AM05 predicts that the (11-20) face of SrAu3 (No. 166) (slab thickness = 4.7 Å) has a density of states within about 0.2 eV of the Fermi level of 0.377 states/eV per atom.